Simulation summary

We ran PET-OMAD-S (machine-learned potential) on cubic MgTi$_2$O$_4$ (-2.4% uniaxial deformation along [111]) and found that its energy relative to the unstrained structure is 2.258 meV/atom and its tension-positive uniaxial stress is -2.835 GPa. When Cr$_2$C (Fddd, #70) (-4.5% (001) biaxial strain, out-of-plane dimension fixed) is calculated with DFT (r2SCAN) (remark: doubtful), the energy relative to the unstrained structure is 103.2 meV/atom. We ran MACE-MPA-0+D3(BJ) (machine-learned potential) on La$_2$Te$_2$S (R$\bar{3}$m, #166) ((0001) biaxial strain, ε = +1.5%) and found that its energy relative to the unstrained structure is 1.698 meV/atom and its average in-plane stress (tensile positive) is 0.496 GPa. We ran PET-OMat-S (machine-learned potential) on Zr$_2$TiBi (Cmcm, #63) (-1.5% uniaxial deformation along [001]) (remark: doubtful: it relaxed to a cell whose proportions differ from the given one's by over 8%) and found that its energy relative to the unstrained structure is 0.567 meV/atom and its tension-positive uniaxial stress is -0.518 GPa. We ran SevenNet-l3i5 (machine-learned potential) on Hf$_2$InTe$_4$ (P2/m, #10) (+3% [010] uniaxial strain, lateral dimensions fixed) and found that its energy relative to the unstrained structure is 3.896 meV/atom and its tension-positive uniaxial stress is 1.177 GPa. We ran CHGNet 0.3.0 (machine-learned potential) on Ba$_2$YFe$_3$O$_8$ (P4/mmm, #123) ((100) biaxial strain, ε = -1.5%) and found that its energy relative to the unstrained structure is 2.562 meV/atom and its average in-plane stress (tensile positive) is -2.008 GPa. We ran CHGNet 0.3.0 (machine-learned potential) on FeNi$_2$Au (R$\bar{3}$m, #166) ((0001) biaxial strain, ε = -1.5%) and found that its energy relative to the unstrained structure is 4.756 meV/atom and its average in-plane stress (tensile positive) is -3.893 GPa. We ran PET-OMAD-S (machine-learned potential) on Nb$_4$Al (Fmmm, #69) (-1.5% uniaxial deformation along [001]) and found that its energy relative to the unstrained structure is 1.220 meV/atom and its tension-positive uniaxial stress is -1.547 GPa. We ran DFT-LDA on YMnFeGe$_2$ (I$\bar{4}$m2, #119) ((001) biaxial strain, ε = -0.75%) and found that its energy relative to the unstrained structure is 1.338 meV/atom and its average in-plane stress (tensile positive) is -1.676 GPa. We ran DFT (r2SCAN) on TaZn$_7$ (Fm$\bar{3}$m, #225) (+3% uniaxial deformation along [111]) (remark: doubtful) and found that its energy relative to the unstrained structure is 6.008 meV/atom. When Ca$_4$Mg$_4$Si$_3$Ge (I4mm, #107) ((001) biaxial strain, ε = +0.5%) is calculated with PET-MAD-S 1.6 (machine-learned potential), the energy relative to the unstrained structure is 0.363 meV/atom and the average in-plane stress (tensile positive) is 0.489 GPa. When C$_{13}$H$_{10}$N$_4$Te$_5$ (C2, #5) ((010) biaxial strain, ε = -1.5%) is calculated with PET-OMAD-S+D3(BJ) (machine-learned potential) (remark: doubtful: it relaxed to a cell whose proportions differ from the given one's by over 8%), the energy relative to the unstrained structure is 0.826 meV/atom and the average in-plane stress (tensile positive) is -0.699 GPa.